Simulation summary

| formula | space group | system | method | result |
|---|---|---|---|---|
| ordered In0.5Ga0.5Se | - | sheet, biaxially strained in plane by +2.4% | PBEsol | mean NN distance 2.575 Å; distance between the outermost atomic planes 5.004 Å; shortest center-to-vertex distance in the Ga coordination polyhedron 2.529 Å; longest center-to-vertex distance in the Ga coordination polyhedron 2.611 Å |
| In2GaAs3 | C222_1 | keeping the In2GaSb3 lattice | PBE | mean NN distance 2.760 Å; mean distance between the arsenic site and the 4 closest atoms 2.814 Å |